- Si(111):H (1 H per top Si), etch step (*Si)SiCl3 + H2O(g) → *SiH + SiCl3(OH)(g) (H2O breaking the last Si-Si back bond), 1.15 nm² cell: HSE06-D3(BJ)//r2SCAN+rVV10 with a ωB97M-V cluster correction (remark: not checked against measurements) adsorption energy before reaction (negative if bound) -0.18 eV, reaction energy (from the separated reactants to the separated products) -0.55 eV, reaction energy (from the separated reactants to the adsorbed products, before desorption) -0.92 eV, desorption energy of the gaseous product 0.36 eV
- α-cristobalite SiO2(101) with 4.9 Q3 silanols (single Si-OH) per nm², reaction O-H* + SiH4 → O-SiH3* + H2 (first ligand exchange), 1.63 nm² cell: ωB97M-V//r2SCAN+rVV10 with a CCSD(T) cluster correction (remark: not checked against measurements) adsorption energy before reaction (negative if bound) -0.24 eV, reaction energy (from the separated reactants to the separated products) -0.92 eV, reaction energy (from the separated reactants to the adsorbed products, before desorption) -0.98 eV, desorption energy of the gaseous product 0.06 eV
- bare rutile TiO2(110), etch step PF3(g) → F (on 1 Ti) + PF2 (on 1 O and 1 Ti) (PF3 breaking its P-F bond), 1.15 nm² cell: RPBE//r2SCAN+rVV10 (remark: not checked against measurements; sensitive to the slab's thickness) adsorption energy before reaction (negative if bound) 0.28 eV, reaction energy (from the separated reactants to the product) -0.54 eV
- bare germanium (001) wafer surface, 2×1 reconstructed, reaction PH3(g) → PH2* + H* (dissociative adsorption; PH2 goes to the Si atom and H to the Ge atom) at the two atoms of one dimer (bare Ge and bare Si), 2.56 nm² cell: RPBE//r2SCAN+rVV10 (remark: not checked against measurements) adsorption energy before reaction (negative if bound) -0.60 eV, reaction energy (from the separated reactants to the product) -1.14 eV
- bare (110) facet of RuAl, etch step HF(g) → F (on 1 Al) + H (on 1 Al and 2 Ru) (HF breaking its H-F bond), 1.00 nm² cell: RPBE//r2SCAN+rVV10 (remark: not checked against measurements; its electronic state is in doubt; r2SCAN+rVV10's magnetism here may be an artefact) adsorption energy before reaction (negative if bound) -0.02 eV, reaction energy (from the separated reactants to the product) -1.01 eV
- otherwise H-covered Ge(110), reaction H2S(g) → SH* + H* (dissociative adsorption) at two bonded surface atoms (bare Ge and bare Ge), 1.36 nm² cell: r2SCAN+rVV10 (remark: not checked against measurements) adsorption energy before reaction (negative if bound) -0.72 eV, reaction energy (from the separated reactants to the product) -1.86 eV
- otherwise hydrogen-terminated 4H-SiC(0001) surface with steps one bilayer high, reaction NH3(g) → NH2* + H* (dissociative adsorption; NH2 goes to the Si atom and H to the C atom) at an atom of a step's edge and the lower terrace's nearest (bare C and bare Si), 2.62 nm² cell: RPBE//r2SCAN+rVV10 (remark: not checked against measurements) adsorption energy before reaction (negative if bound) -0.02 eV, reaction energy (from the separated reactants to the product) -3.30 eV
- 2×1-reconstructed Ge(001), otherwise H-terminated, reaction Si2H6(g) → SiH3* + SiH3* (dissociative adsorption; SiH3 goes to the Ge atom and SiH3 to the Sn atom) at the two atoms of one dimer (bare Ge and bare Sn), 2.56 nm² cell: HSE06-D3(BJ)//r2SCAN+rVV10 (remark: not checked against measurements) adsorption energy before reaction (negative if bound) -0.62 eV, reaction energy (from the separated reactants to the product) -1.99 eV
- a-Ta2O5 with 4.7 OH/nm², reaction O-H* + AlEt3 → O-AlEt2* + C2H6 (first ligand exchange), 1.27 nm² cell: rev-vdW-DF2//r2SCAN+rVV10 (remark: not checked against measurements; one patch of a glass that a learned potential made) adsorption energy before reaction (negative if bound) -1.66 eV, reaction energy (from the separated reactants to the separated products) -3.10 eV, reaction energy (from the separated reactants to the separated products, at the best site found) -3.31 eV, reaction energy (from the separated reactants to the adsorbed products, before desorption) -2.55 eV
- clean molybdenum (110) surface, reaction H2 → H* + H* (dissociative adsorption), 1.12 nm² cell: rev-vdW-DF2//r2SCAN+rVV10 (remark: not checked against measurements) adsorption energy before reaction (negative if bound) -0.40 eV, reaction energy (from the separated reactants to the product) -1.41 eV
- hydroxylated hexagonal La2O3(0001), with 10.0 OH per nm², reaction O-Hf(NEtMe)3* + H2O → O-Hf(NEtMe)2(OH)* + HNEtMe (co-reactant's ligand exchange; following O-H* + Hf(NEtMe)4 → O-Hf(NEtMe)3* + HNEtMe; the grafted Hf is bonded to one O and one OH of the surface), 1.20 nm² cell: RPBE//r2SCAN+rVV10 (remark: not checked against measurements) adsorption energy before reaction (negative if bound) -0.26 eV, reaction energy (from the separated reactants to the separated products) -1.15 eV, reaction energy (from the separated reactants to the adsorbed products, before desorption) -0.46 eV, desorption energy of the gaseous product -0.70 eV
- AlN(0001), with three F for every four top Al atoms, etch step *AlF2 + HF(g) → *AlF2-F + H (on 1 N) (HF splitting its H-F bond), 1.00 nm² cell: rev-vdW-DF2//r2SCAN+rVV10 (remark: not checked against measurements; the polar slab has an unscreened field) adsorption energy before reaction (negative if bound) -1.42 eV
- bare monoclinic HfO2(-111), reaction HfCp(NMe2)3 → Hf(C5H5)(NMe2)2* + NMe2* (dissociative adsorption), 1.31 nm² cell: RPBE//r2SCAN+rVV10 (remark: not checked against measurements; a more strongly bound state lies off this path) adsorption energy before reaction (negative if bound) 1.04 eV
- β-Si3N4(0001) with NH2 and NH coverages of 6.0 and 6.0 nm⁻², etch step (*N)2(*NH)Si(OH) + HCl(g) → (*N)2SiCl(OH)···*NH2 (HCl adding across the Si-N back bond (to *NH)), 1.50 nm² cell: HSE06-D3(BJ)//r2SCAN+rVV10 with a ωB97M-V cluster correction (remark: not checked against measurements) adsorption energy before reaction (negative if bound) -0.51 eV
- hydroxylated α-Al2O3(0001), with 15.3 bridging OH per nm², etch step *Al + *OH + HCl(g) → *Al-Cl + H2O(g) (HCl turning OH into H2O), 1.37 nm² cell: HSE06-D3(BJ)//r2SCAN+rVV10 (remark: not checked against measurements) adsorption energy before reaction (negative if bound) -0.51 eV, reaction energy (from the separated reactants to the separated products) 0.19 eV
- H-covered InP(001), 2×2 reconstructed, reaction SiH4(g) + H* → SiH3* + H2(g) (exchange with a surface group; the molecule's H atom bonds to the surface group's H atom, and the rest of the molecule stays on the surface) at a surface P atom, one H on each dimer, 1.39 nm² cell: HSE06-D3(BJ)//r2SCAN+rVV10 (remark: not checked against measurements) adsorption energy before reaction (negative if bound) -0.40 eV, reaction energy (from the separated reactants to the separated products) 0.27 eV, reaction energy (from the separated reactants to the adsorbed products, before desorption) 0.21 eV, desorption energy of the gaseous product 0.05 eV
- clean β-Ga2O3(010), ligand transfer O* + BBr3 → O-BBr2* + Br*, which hands Br to a top Ga atom (originally bonded to 3 O), 1.37 nm² cell: r2SCAN+rVV10 (remark: not checked against measurements; the surface is metastable, as it has a lower form) adsorption energy before reaction (negative if bound) -2.82 eV, reaction energy (from the separated reactants to the product) -4.60 eV, reaction energy (from the separated reactants to the product, at the best site found) -4.67 eV